With HSE06 hybrid DFT, we obtain for an O vacancy with added 2 H near the interface of amorphous SiO2 on β-Ga2O3(-201) (1.0 Å into the β-Ga2O3 from interface 1) (remark: one site in one model; the passivant doesn't stay bonded at the defect; its depth differs with its charge; not checked against measurements) a binding energy (positive if bound) relative to 2 separate atoms of interstitial H 5.2 Å into the β-Ga2O3 (Fermi level at mid-gap of β-Ga2O3) of 0.36 eV.